DFT results

At the r2SCAN+rVV10 level, an N atom (bonded to 2 C and Si, and to Si of the surface) of intact adsorbed SiH3(NEt2) on clean NiSi(010) (Pnma setting, b the shortest axis) (adsorbed at a surface density of 0.89 × 10¹⁴ per cm²) (remark: the thin slab distorts; the surface is metastable, as it has a lower form) shows a min. N-C bond distance of 1.50 angstrom, a maximum N–C bond length of 1.51 angstrom, a N–Si bond length of 1.87 angstrom, an adsorbate–surface N–Si bond length of 1.96 angstrom and a Δz above the uppermost heavy atom of the adsorbate-free surface of 2.0 angstrom.